First-principles data

KN3 (space group C2/m, no. 12) / HSE06 hybrid DFT / calculated minimum direct energy gap: 5.29 eV
LaAgZnAsP (space group P3m1, no. 156) / r2SCAN meta-GGA (remark: without LO-TO splitting) / maximum zone-center phonon frequency (no LO-TO splitting): 252 cm-1
PaBO4 (space group I41/amd, no. 141) / PBEsol, at 300 K with vibrations / vibrationally corrected PBEsol equilibrium volume at 300 K: 10.92 Å³ per atom
HBO2 (space group R-3m, no. 166) / r2SCAN meta-GGA / ρ_calc: 3.30 g/cm³ / atomisation energy per atom: 4.85 eV/atom; vs expt.: HBO2 (metaborite, cubic, P-43n): density 2.489 g/cm³ (calculated from X-ray cell)
Zr3CS2 (space group R-3m, no. 166) / DFT (PBEsol) / V/N: 15.7 Å³ per atom
RbAuP (space group Cmce, no. 64) / r²SCAN+rVV10 (remark: without LO-TO splitting) / maximum zone-center phonon frequency (no LO-TO splitting): 421 cm-1
ScBeC (space group P-6m2) / r2SCAN meta-GGA / lowest principal value of ρe-ph at 300 K from the r2SCAN functional: 13.28 μΩ·cm / maximum-to-minimum directional resistivity ratio from the r²SCAN functional: 1.14 / electrical resistivity due to phonon scattering at 77 K, calculated with Ziman's formula and the r2SCAN functional: 0.55 μΩ·cm / phonon-limited (1/ρ)(dρ/dT) at T = 300 K from r2SCAN: 0.51 % per K / Drude mean free time of electrons at 300 K from the r2SCAN functional: 13.9 fs / r2SCAN plasma frequency: 4.94 eV
Ni3InSnS2 (space group R-3m, no. 166) / DFT (PBEsol) / minimum eigenvalue of the electron-phonon resistivity tensor ρe-ph at 300 K: 21.09 μΩ·cm / resistivity anisotropy ρ_max/ρ_min: 2.66 / phonon-limited electrical resistivity at 77 K from the Ziman formula: 4.17 μΩ·cm / temperature coefficient of the phonon-limited resistivity at 300 K: 0.37 % per K / electron momentum relaxation time at 300 K (Drude model): 13.3 fs / PBEsol plasma energy: 3.72 eV
Rb3LuGe3O9 (space group Pna21, no. 33) / r2SCAN meta-GGA (remark: without LO-TO splitting) / maximum zone-center phonon frequency (no LO-TO splitting): 869 cm-1
1T-NbTe2 / r²SCAN+rVV10 / width of the energy window where the principal components of Re ε differ in sign: 0.00 eV / C* (CIE L*C*h): 5 / lightness in CIE L*a*b* colour space: 66 / a* (redness/greenness): 5 / CIE b*: 2 / smallest principal plasma frequency ħω_p: 1.40 eV
YI3 (space group R-3) / r²SCAN+D4 / net magnetization: 0.00 μ_B/atom
WO2Cl2 (space group Pmc21, no. 26) / r²SCAN+D4 / formation energy per atom: -1.80 eV/atom; vs expt.: WO2Cl2 (Immm): formation enthalpy -780.3 kJ/mol (298.15 K)